Calculations on AgLu2AsSe2 [I-4m2] with MS0 yield a mean atomic volume of 29.8 Å^3/atom. Calculations on LaPt2PdSi2 [P-3m1] with AM05 yield a calculated band gap E_g of 0.00 eV. Calculations on Ti3Nb3W2Al4 [I4/mmm] with hybrid DFT (HSE06) yield a calculated band gap E_g of 0.00 eV. With hybrid DFT (HSE06), we obtain for MnSc2S2Se2 [P1] a ΔE_f of -1.57 eV atom⁻¹. With PET-OMat-S (machine-learned potential), we obtain for LaMgGa2Al [I-4m2] a bulk modulus K of 61 GPa. Calculations on BaSr3Mg2P4 [Cm] with WC (remark: doubtful: it includes the strain energy of another functional's geometry) yield a ΔE_f of -1.05 eV atom⁻¹. Calculations on K2TlAsCl6 [R3] (-0.8% biaxial strain in the (11-20) plane) with hybrid DFT (HSE06) yield a calculated band gap E_g of 3.10 eV. With B3PW91, we obtain for CuAl2Se3Br [Cm] a calculated smallest valence-to-conduction band gap at the same k-point of 2.780 eV.